Compound; Symmetry; System; Functional; Remark; Result
TaNbW2Co8; P3m1; neutral Co vacancy (site 2 of 4), 36-atom cell, from the pure elements; SevenNet-0 (machine-learned potential); -; E_f 1.38 eV
CdGa2SnO6; #15; Bi-on-Sn substitution, 1 out of 4; r2SCAN+D3(BJ)-ATM; -; "net magnetic moment of the simulation cell (spin only) 0.976 μB; maximum atom-resolved spin moment 0.207 μB"
Rh3CoAl4; #123; Pb-on-Al substitution (8-fold site), 1 out of 16; PBEsol; -; "mean density of states in a window of roughly ±0.4 eV centred on EF 0.405 states/eV per atom; near-EF spin polarization 6.10 %; maximum atom-resolved spin moment 0.396 μB"
ordered Cd0.2Zn0.8S0.6Se0.4; #119; -; vdW-DF2; -; effective mass of electrons 0.12 m0
Cs2IrFCl5 (100); #107; film thickness 14.2 Å; r2SCAN+D3(BJ); doubtful: the smearing may have much effect on the result; electron affinity (EA) 5.97 eV
L12 Au3Cu; -; Ag-on-Au substitution, 1 out of 24; HSEsol; -; mean density of states in a window of roughly ±0.4 eV centred on EF 0.235 states/eV per atom
Hf4PtS10; #12; isolated sheet, 1L nanosheet; r2SCAN+rVV10; doubtful: it includes the strain energy of another functional's geometry; formation energy from the elements -1.51 eV per atom
Mg2Ti4CN; P-3m1; (11-20) surface, 7.6 Å film; r²SCAN; -; surface formation energy 2.08 J/m²
TaSi3Ge4; #215; -; PET-OMat-S (machine-learned potential); -; "polycrystalline shear wave velocity 2.337 km/s; Debye temperature (elastic) 273.1 K"
PtPdNi2; -; film with its surfaces parallel to the (11-20) planes, thickness of about 8 Å, with substitution of the outermost Pd by Fe; r²SCAN; -; calculated electronic band gap 0.00 eV
NbCo5PtAl; Amm2; -; r²SCAN; -; magnetic moment 0.75 μB per atom
Fr2RbSb; P63/mmc; (0001) surface, 18.0 Å film; PET-MAD-S 1.6 (machine-learned potential); -; surface formation energy 0.12 J/m²
WMoS2Se2; Pmc21; sheet, 2 layers; vdW-DF3-opt2; -; electron affinity (EA) 4.27 eV
Mg2Cu3Ga; #194; -; WC; doubtful; mean density of states in a window of roughly ±0.4 eV centred on EF 0.258 states/eV per atom
CaBiO2Cl; P21/m; (010) surface, 8.2 Å film; PBEsol+D3(BJ); doubtful: it includes the strain energy of another functional's geometry; surface formation energy 0.78 J/m²
ordered K0.6Na0.4I (010); #71; film thickness 3.4 Å; PBEsol; -; surface formation energy 0.11 J/m²
ordered In0.2Ga0.8P0.4Sb0.6; #160; neutral Sb-site vacancy (site 1 of 3), 30-atom simulation cell; HISS; -; mean density of states in a window of roughly ±0.4 eV centred on EF 0.134 states/eV per atom
MoCr4 (101); #87; film thickness 10.6 Å; LDA; -; surface formation energy 3.82 J/m²
BiSb3Te6; -; film with its surfaces parallel to the (010) planes, ≈8-Å-thick layer with the outermost Te substituted by Se, indices in the ordered crystal's lattice basis; HSE06; -; E_vac − E_VBM 5.23 eV
Ta5Mo2; -; film with its surfaces parallel to the (001) planes, ~14 Å slab cut parallel to {310} of the cubic parent structure, with Nb occupying the outermost Ta sites; HSE06; -; E_vac − EF 3.56 eV
Ti4Nb4Zn; #139; neutral Nb-on-Ti antisite defect, 27-atom host supercell, chemical potentials taken from the elemental phases; HSE06; doubtful: it includes the strain energy of another functional's geometry; E_f -0.19 eV
D03 Fe3Ge (110); -; film thickness 6.0 Å; PBEsol; -; surface formation energy 2.18 J/m²
Sn3Si4Ge7; #44; neutral Ge-on-Si antisite defect (site 1 of 4), 28-atom host supercell, chemical potentials taken from the elemental phases; r²SCAN; -; E_f -0.07 eV
MgLaY (100); #107; film thickness 9.4 Å; HSE06; -; E_vac − EF 2.93 eV
WO2Cl2; #9; -; r2SCAN+rVV10; -; atomic volume 20.6 Å³ per atom
Y2HfRh2; P4/mbm; -; MS2; -; mean density of states in a window of roughly ±0.4 eV centred on EF 0.773 states/eV per atom
Sr2MgPoO6; C2/m; -; r²SCAN; -; "lattice constant a 9.916 Å; b-axis lattice constant 5.716 Å; c lattice constant 5.775 Å"
ScTe4 (101); #124; film thickness 9.7 Å; WC; -; calculated electronic band gap 0.25 eV
ScOBr; #59; -; HSE06+D3(BJ); -; calculated electronic band gap 4.81 eV
CaRuO3; Pnma; (001) surface, 5.3 Å film; r²SCAN; doubtful: the result may have an error that comes from the set-up or the analysis; maximum atom-resolved spin moment 1.134 μB
NbPt3; I4/mmm; -; PBEsol; -; "mean density of states in a window of roughly ±0.4 eV centred on EF 0.558 states/eV per atom; Hill shear modulus 122.6 GPa; VRH Young's modulus 321.4 GPa; C11 394.4 GPa; C12 229.1 GPa; C13 226.8 GPa"
Rb2VF4; #139; neutral F-site vacancy (next to 2 V), 28-atom simulation cell; r2SCAN+rVV10; -; "net magnetic moment of the simulation cell (spin only) 1 μB; maximum atom-resolved spin moment 2.493 μB"